First-principles data

Formula, Symmetry, Case, Method, Result
InScAl2N4, P-42m, -, rVV10, V/N 13.0 Å^3/atom
TiAl3, I4/mmm, cell parameters taken from VAl3, PW91, D(E) averaged from about 0.2 eV below to about 0.2 eV above E_F 0.439 states/eV per atom; mean magnitude of the group velocity on the Fermi surface 4.505 10⁵ m/s